DFT results

AsSb₂Te₂ (C2/m, #12) / r²SCAN+D3(BJ) / enthalpy of formation: -0.1 eV/atom
Au₂K₂Te₄Zr (C2, #5) / PBEsol / enthalpy of formation: -0.6 eV/atom
Ge₂Ni₃SiTi₃ (Imm2, #44) / SevenNet-l3i5 (machine-learned potential) / enthalpy of formation: -0.7 eV/atom
Ag₆Hf₃TiZr₂ (Cmm2, #35) / PBEsol / enthalpy of formation: -0.1 eV/atom
Ca₄O₁₀Zr₃ (I4/mmm, #139) / LDA (remark: doubtful: it includes the strain energy of another functional's geometry) / enthalpy of formation: -3.6 eV/atom
AuNi₃ (I4/mmm, #139) / MACE-MPA-0 (machine-learned potential) / enthalpy of formation: 0.1 eV/atom
VW₂ (I4/mmm, #139) / TPSS (remark: doubtful: it includes the strain energy of another functional's geometry) / enthalpy of formation: -0.1 eV/atom
O₄S₃Y₄ (Amm2, #38) / r²SCAN / enthalpy of formation: -3.2 eV/atom